Computed values

[TPSS] Hf3La4O12 in R-3, same cell size and shape as La4Ti3O12: harmonic mean of the directional hole effective masses = 2.470 m₀